ordered Ag8Si0.5Ge0.5 (C2/m) / HSE06 / computed band gap 0.00 eV
BeSe2 (Pa-3) / DD-r2SCANH / computed band gap 1.51 eV
KNaEuNbO5 (P4/nmm) / HSEsol / computed band gap 3.53 eV
YScCu2(110) surface (P4/mmm), thickness t = 4.7 Å / r2SCAN+SOC / computed band gap 0.00 eV
Au3Cu(110) surface (Pmmm), thickness t = 6.1 Å / vdW-DF-cx / computed band gap 0.00 eV [observed: bulk Au3Cu (ordered L1_2, Pm-3m): band gap = 0 eV (metallic, no gap)]
SrLa2Ag (P4mm), (110) surface, 8.0 Å film / HSE06 / computed band gap 0.00 eV
KMg2Zn2Bi3 (R-3m) / HSE06 / computed band gap 0.16 eV
Li3ClI2 (Imm2), (100) surface, 8.6 Å film / PBEsol / computed band gap 4.52 eV
SnGeSi14C4 (Pm) / mTASK (remark: doubtful: the gap is so narrow that the bands may be crossed or inverted) / computed band gap 0.12 eV
dihafnium silicide(10-10) surface (P-62m), thickness t = 12.5 Å / HSEsol / computed band gap 0.00 eV
Zr3Zn2O (P4132), (001) surface, 5.4 Å film / HSE06 / computed band gap 0.00 eV
Na2HOBr(010) surface (P2_1/m), thickness t = 3.7 Å / r2SCAN+D4 (remark: doubtful: this method may have relaxed the cell to another structure than the given one) / computed band gap 4.26 eV